Computed values

Task: estimate the HISS result for a dangling bond on a Si atom back-bonded to three Si atoms, with F added, near the interface between HfO₂ and Si(001) (0.7 Å above the lower Si(001)/HfO₂ interface, in the Si, interface 2) (remark: one site in one model; the site was built around H, so may be tight; a lower structure may be missing; the passivant also bonds to other atoms; not checked against measurements).
Answer: passivation reaction energy referenced to molecular F₂ (EF at Si mid-gap, negative = exothermic) -5.16 eV and energy of the passivation reaction consuming HF and liberating 1/2 H₂, for a Fermi level in the middle of the Si gap (negative values exothermic) -2.12 eV

Task: estimate the r²SCAN ΔSCF on r²SCAN+rVV10 geometries result for a Cl atom (bonded to Al, and to Si of the surface) of intact adsorbed AlMe2Cl on clean Si(100)-p(2×2) surface with asymmetric dimers (coverage = 0.85/nm2) (remark: its lab check passed, but had no case like this; partly dissociated, with a bond stretched by over 18%; at best metastable, as a reacted form is lower).
Answer: Cl 2p3/2 BE (vs. E_vac of the adsorbate-free surface, one-point calibration to experiment) 204.60 eV

Q: What does PBE0-D3(BJ) give for the gas-phase reaction Rh(Me-amd)(CO)2 → Rh(CO)2 + Me-amd (Me-amd: N,N'-dimethylacetamidinate) (remark: not checked against measurements)?
A: The enthalpy change for the reaction at 298 K is 363.1 kJ mol⁻¹ and the entropy of reaction at 298 K and 1 bar is 196 J/(mol K).

Task: estimate the dielectric-dependent range-separated hybrid r²SCAN result for substitutional rhenium on the tungsten sublattice of an unsupported 2H-WSe₂ monolayer at 2% tensile biaxial strain.
Answer: equilibrium charge state at midgap 1 e, most positive thermodynamically stable charge 1 e and lowest thermodynamically stable charge state -1 e

Q: What does rev-vdW-DF2 give for CH₃N(CH)CH₃ adsorbed on the Rh (111) facet?
A: The sum of net atomic Bader charges over the adsorbate is -0.10 e, the ΔΦ_ads at an area of 1.01 nm² per adsorbate is -1.04 eV and the ω_max of the adsorbate (harmonic) is 3028 cm⁻¹.

Q: What does transition-state theory on PBE0-D3(BJ) give for the gas-phase reaction ScCp3 + HF → ScCp2F + CpH (remark: not checked against measurements; the reactants first form a complex; the barrier from the reactants' complex may be much higher; at the collision or kT/h limit)?
A: The log10(k′/s⁻¹), with k′ the pseudo-first-order rate constant at 100 Pa co-reactant and 400 °C is 6.9.

Q: What does DFT-HSE06 give for Co on Si's site in zinc-blende SiGe (F-43m) (an ordered alloy, in its lowest form at each charge) (remark: not checked against measurements)?
A: The ΔEf (q = -1, EF = E_VBM) at a hydrostatic volume change ΔV/V0 = -1.5% is 6 meV, the ΔEf (q = -1, EF = E_VBM) at a hydrostatic volume change ΔV/V0 = +1.5% is -10 meV, the change in defect formation energy at -2% biaxial strain in the (001) plane, most favorable orientation, charge state -1, Fermi level at the VBM is -210 meV, the change in defect formation energy at +2% biaxial strain in the (001) plane, most favorable orientation, charge state -1, Fermi level at the VBM is -340 meV, the formation enthalpy change of the defect in charge state -1 with uniaxial loading along [110] to -1% strain, preferred orientation, Fermi energy at the valence-band edge is -138 meV and the formation enthalpy change of the defect in charge state -1 with uniaxial loading along [110] to +1% strain, preferred orientation, Fermi energy at the valence-band edge is -80 meV.

Task: estimate the HSE06+rVV10 on r²SCAN+rVV10 geometries result for one Bi atom on free-standing monolayer 1H-MoS2 with Nb in place of one Mo (where it lands, in a periodic sheet of 81 atoms).
Answer: top filled electronic level, measured from the vacuum level on the side where the atom sits -5.82 eV and energy of the lowest unoccupied state referenced to the atom-side vacuum level -4.29 eV

Task: estimate the r²SCAN+rVV10 result for the reaction HfCp2Cl2 → Hf(C5H5)2Cl* + Cl* (HfCp2Cl2 = dichlorobis(cyclopentadienyl)hafnium) at a full inhibitor layer of acetic acid (bound by AcOH → C2H3O2* + ½ H2; 7.6 per nm²), less one molecule per cell, on clean Ru(0001) surface (A = 1.57 nm² per cell) (remark: an unconfirmed saddle).
Answer: reacting Hf-Cl distance at the transition state 3.30 Å and reacting Cl-Ru distance at the transition state 3.28 Å

Task: estimate the LC-ωPBE-D3(BJ)/SMD//B3LYP-D4 result for aqueous Ga-As scission with HF as the etching species (Ga(OH)₂(H₂O)-AsH₂ cluster for GaAs) (3 additional explicit H₂O, etchant at 1 mol L⁻¹, path starting with binding of the new group at the metal center) (remark: this method missed its lab check; includes the metal's uptake of water; the metal may hold too few waters).
Answer: relative Gibbs energy of the post-reaction complex (25 °C, separated reactants as zero) -15.2 kJ mol⁻¹

Q: What does r²SCAN+SOC + Boltzmann transport with a constant mean free path give for Mg₂Ir₅AlB₂ (magnesium iridium aluminum boride) (P4/mbm) (structure optimized with r2SCAN) (remark: the same calculation in r2SCAN missed its lab check; a component's sign depends on the scattering that is assumed; so anisotropic that a polycrystal's value can lie far from the mean)?
A: The weak-field ordinary Hall coefficient at 295 K with the magnetic field along the a axis is 2.56 ×10⁻¹⁰ m³/C, the ordinary part of the weak-field Hall coefficient at 295 K for H//c (RH < 0 if electron-like) is 2.98 ×10⁻¹⁰ m³/C and the low-field ordinary Hall constant at 295 K, averaged over field directions (positive if hole-like) is 2.70 ×10⁻¹⁰ m³/C.

Task: estimate the a collision-limit estimate on PBE0-D3(BJ) result for the gas-phase reaction [Ag(iPr-amd)]2 → 2 Ag(iPr-amd) (iPr-amd: N,N'-diisopropylacetamidinato) (remark: not checked against measurements).
Answer: log10(k∞,max/s⁻¹) at 200 °C -11.9, log10(k∞,max/s⁻¹) at 300 °C -6.0 and log10(k∞,max/s⁻¹) at 400 °C -1.9